{"compound": "sulfur incorporated substitutionally at one lattice site 3.4 Å into ferromagnetic nickel from its (100) surface", "method": "rev-vdW-DF2", "Δz of S from the topmost clean-surface atoms (positive outward) [angstrom]": -3.61, "distance of S from the ideal lattice position [angstrom]": 0.21, "nearest-neighbor S–Ni distance [angstrom]": 2.29, "q_Bader(S) [e]": -0.51, "change in the slab's magnetic moment [μB]": -1.6, "max. host atom displacement [angstrom]": 0.06}
{"compound": "sulfur incorporated substitutionally at one lattice site 4.0 Å into ferromagnetic cobalt from its (0001) surface", "method": "rev-vdW-DF2", "Δz of S from the topmost clean-surface atoms (positive outward) [angstrom]": -4.05, "distance of S from the ideal lattice position [angstrom]": 0.08, "nearest-neighbor S–Co distance [angstrom]": 2.40, "q_Bader(S) [e]": -0.69, "change in the slab's magnetic moment [μB]": -1.6, "max. host atom displacement [angstrom]": 0.04}
{"compound": "stepped Ru(101̄5) with one Ru atom at a depth of 2.3 Å replaced by S", "method": "rev-vdW-DF2", "remark": "metastable, as the impurity lies over 1 eV lower away from the site", "Δz of S from the topmost clean-surface atoms (positive outward) [angstrom]": -2.03, "distance of S from the ideal lattice position [angstrom]": 0.70, "nearest-neighbor S–Ru distance [angstrom]": 2.31, "q_Bader(S) [e]": -0.40, "max. host atom displacement [angstrom]": 0.17}
{"compound": "S in place of one Ni atom 4.0 Å below the Ni/Si-terminated NiSi(111) surface", "system": "axes b < a < c", "method": "rev-vdW-DF2", "Δz of S from the topmost clean-surface atoms (positive outward) [angstrom]": -3.70, "distance of S from the ideal lattice position [angstrom]": 0.70, "nearest-neighbor S–Ni distance [angstrom]": 2.22, "nearest-neighbor S–Si distance [angstrom]": 2.23, "q_Bader(S) [e]": -1.31, "max. host atom displacement [angstrom]": 0.40}
{"compound": "S_Si in NiSi₂(111) (Si termination, depth 1.4 Å)", "method": "rev-vdW-DF2", "remark": "metastable, as the impurity lies lower away from the site", "Δz of S from the topmost clean-surface atoms (positive outward) [angstrom]": -1.39, "distance of S from the ideal lattice position [angstrom]": 0.05, "nearest-neighbor S–Ni distance [angstrom]": 2.34, "nearest-neighbor S–Si distance [angstrom]": 2.71, "q_Bader(S) [e]": -0.55, "max. host atom displacement [angstrom]": 0.10}
{"compound": "Ir(100) slab with a single S-for-Ir substitution at 3.8 Å depth", "method": "rev-vdW-DF2", "remark": "the real surface reconstructs, unlike this one", "Δz of S from the topmost clean-surface atoms (positive outward) [angstrom]": -3.75, "distance of S from the ideal lattice position [angstrom]": 0.57, "nearest-neighbor S–Ir distance [angstrom]": 2.40, "q_Bader(S) [e]": -0.15, "max. host atom displacement [angstrom]": 0.05}
{"compound": "S in place of one Cu atom in the top plane of the Cu(111) surface", "method": "rev-vdW-DF2", "Δz of S from the topmost clean-surface atoms (positive outward) [angstrom]": 0.17, "distance of S from the ideal lattice position [angstrom]": 0.20, "nearest-neighbor S–Cu distance [angstrom]": 2.49, "q_Bader(S) [e]": -0.66, "max. host atom displacement [angstrom]": 0.04}
{"compound": "S in place of one W atom 3.1 Å below the Si-terminated tetragonal WSi2(112) surface", "system": "S relaxes off the site", "method": "rev-vdW-DF2", "Δz of S from the topmost clean-surface atoms (positive outward) [angstrom]": -2.35, "distance of S from the ideal lattice position [angstrom]": 0.95, "nearest-neighbor S–Si distance [angstrom]": 2.24, "nearest-neighbor S–W distance [angstrom]": 2.53, "q_Bader(S) [e]": -1.22, "max. host atom displacement [angstrom]": 0.46}
{"compound": "S_Si in the surface plane of C54-TiSi₂(111) (Si termination)", "system": "axes a < b < c", "method": "rev-vdW-DF2", "remark": "the clean surface is partly reconstructed", "Δz of S from the topmost clean-surface atoms (positive outward) [angstrom]": 0.19, "distance of S from the ideal lattice position [angstrom]": 0.79, "nearest-neighbor S–Ti distance [angstrom]": 2.45, "nearest-neighbor S–Si distance [angstrom]": 2.67, "q_Bader(S) [e]": -0.97, "max. host atom displacement [angstrom]": 0.24}
{"compound": "S_Si in IrSi(011) (Si termination, depth 2.7 Å)", "system": "axes b < a < c", "method": "rev-vdW-DF2", "Δz of S from the topmost clean-surface atoms (positive outward) [angstrom]": -2.66, "distance of S from the ideal lattice position [angstrom]": 0.21, "nearest-neighbor S–Ir distance [angstrom]": 2.33, "nearest-neighbor S–Si distance [angstrom]": 2.83, "q_Bader(S) [e]": -0.23, "max. host atom displacement [angstrom]": 0.28}
{"compound": "Mo(100) slab with a single S-for-Mo substitution at 3.0 Å depth", "method": "rev-vdW-DF2", "Δz of S from the topmost clean-surface atoms (positive outward) [angstrom]": -3.47, "distance of S from the ideal lattice position [angstrom]": 0.44, "nearest-neighbor S–Mo distance [angstrom]": 2.48, "q_Bader(S) [e]": -0.92, "max. host atom displacement [angstrom]": 0.35}
{"compound": "S in place of one Ru atom 4.3 Å below the Al-terminated RuAl(100) surface", "method": "rev-vdW-DF2", "Δz of S from the topmost clean-surface atoms (positive outward) [angstrom]": -4.65, "distance of S from the ideal lattice position [angstrom]": 0.56, "nearest-neighbor S–Al distance [angstrom]": 2.32, "nearest-neighbor S–Ru distance [angstrom]": 2.54, "q_Bader(S) [e]": -1.15, "max. host atom displacement [angstrom]": 0.29}
{"compound": "S in place of one Cu atom 3.5 Å below the Al-terminated θ-CuAl2(001) surface", "system": "S relaxes off the site", "method": "rev-vdW-DF2", "remark": "a host atom moved far off its site", "Δz of S from the topmost clean-surface atoms (positive outward) [angstrom]": -2.00, "distance of S from the ideal lattice position [angstrom]": 1.47, "nearest-neighbor S–Cu distance [angstrom]": 2.46, "nearest-neighbor S–Al distance [angstrom]": 2.47, "q_Bader(S) [e]": -1.59, "max. host atom displacement [angstrom]": 1.44}
{"compound": "S in place of one Si atom 6.1 Å below the Si-terminated CoSi2(111) surface", "method": "rev-vdW-DF2", "Δz of S from the topmost clean-surface atoms (positive outward) [angstrom]": -6.10, "distance of S from the ideal lattice position [angstrom]": 0.01, "nearest-neighbor S–Co distance [angstrom]": 2.22, "q_Bader(S) [e]": -0.58, "max. host atom displacement [angstrom]": 0.10}
{"compound": "S in place of one Al atom 2.1 Å below the Al/Ni-terminated NiAl(110) surface", "method": "rev-vdW-DF2", "Δz of S from the topmost clean-surface atoms (positive outward) [angstrom]": -1.70, "distance of S from the ideal lattice position [angstrom]": 0.43, "nearest-neighbor S–Ni distance [angstrom]": 2.17, "q_Bader(S) [e]": -0.68, "max. host atom displacement [angstrom]": 0.15}
{"compound": "S substituting for one Si atom in the top layer of the Co/Si-terminated CoSi(100) surface", "system": "S relaxes off the site", "method": "rev-vdW-DF2", "Δz of S from the topmost clean-surface atoms (positive outward) [angstrom]": 0.80, "distance of S from the ideal lattice position [angstrom]": 1.15, "nearest-neighbor S–Co distance [angstrom]": 2.14, "q_Bader(S) [e]": -0.48, "max. host atom displacement [angstrom]": 0.18}